Computed values

compound, space group, theory, remark, result
Pt4Ni, "I4/m, tetragonal", MACE-MPA-0 (machine-learned potential), -, frequency of the highest optical mode at Γ in the computed cell 188.1 cm-1
osmium diselenide (OsSe2), "Pa-3, cubic", r²SCAN, -, frequency of the highest optical mode at Γ in the computed cell 272.2 cm-1; Poisson's ratio (Voigt–Reuss–Hill average) 0.223; longitudinal sound velocity v_l (polycrystalline) 5.535 km/s; isotropic aggregate V_S 3.307 km/s; elastic-constant Debye temperature T_D 417.1 K
ordered Hf0.5Ti0.5TaGe, "P4mm, tetragonal", PET-OMAD-S (machine-learned potential), -, frequency of the highest optical mode at Γ in the computed cell 255.2 cm-1; energy relative to the composition-weighted average of HfTaGe and TiTaGe in their P4/nmm forms 8.597 meV atom⁻¹
Cu2CdSiSTe2Se, "Cm, monoclinic", DFT-LDA, -, frequency of the highest optical mode at Γ in the computed cell 436.3 cm-1; energy relative to the composition-weighted average of Cu2CdSiSTe3 and Cu2CdSiSSe3 in their Cm forms 18.41 meV atom⁻¹
CaNi2P2, I4/mmm, PET-OMat-S (machine-learned potential), -, frequency of the highest optical mode at Γ in the computed cell 351.1 cm-1
δ-Ni2Al3, -, PET-OMat-S (machine-learned potential), -, frequency of the highest optical mode at Γ in the computed cell 376.6 cm-1
Li2InAlSe2S2, C2, HSE, -, frequency of the highest optical mode at Γ in the computed cell 445.4 cm-1; energy relative to the composition-weighted average of Li2InAlSe4 and Li2InAlS4 in their I-42m forms 2.671 meV atom⁻¹
Cu3SbTe4, "P-43m, cubic", GGA-PBEsol, -, frequency of the highest optical mode at Γ in the computed cell 188.4 cm-1; Poisson's ratio (Voigt–Reuss–Hill average) 0.367; longitudinal sound velocity v_l (polycrystalline) 3.569 km/s; isotropic aggregate V_S 1.635 km/s; elastic-constant Debye temperature T_D 182.5 K
PdPt2Cu, "P4/mmm, tetragonal", GGA-PBEsol, -, frequency of the highest optical mode at Γ in the computed cell 248.6 cm-1
ZrTaSi, "P4/nmm, tetragonal", PET-OMat-S (machine-learned potential), -, frequency of the highest optical mode at Γ in the computed cell 341.3 cm-1
RbLi2BiBrCl5, "P1, triclinic", r²SCAN, -, frequency of the highest optical mode at Γ in the computed cell 287.8 cm-1; energy relative to the composition-weighted average of RbLi2BiCl6 and RbLi2BiBr6 in their R-3 forms -0.649 meV atom⁻¹
InGa2AlP4, I-4, GGA-PBEsol, -, frequency of the highest optical mode at Γ in the computed cell 418.9 cm-1; energy relative to the composition-weighted average of In3AlP4 and Ga3AlP4 in their I-42m forms 7.375 meV atom⁻¹
HgBiSb, "P3m1, trigonal", MACE-MPA-0 (machine-learned potential), doubtful: it relaxed to a cell whose proportions differ from the given one's by over 8%, frequency of the highest optical mode at Γ in the computed cell 121.8 cm-1
ordered Sn0.5Si0.5, "Cm, monoclinic", r²SCAN, -, frequency of the highest optical mode at Γ in the computed cell 467.1 cm-1
Li3SO4F, "P-43m, cubic", HSE, -, frequency of the highest optical mode at Γ in the computed cell 1165 cm-1
BaSrMgB2S6, "Cm, monoclinic", GGA-PBEsol, -, frequency of the highest optical mode at Γ in the computed cell 860.3 cm-1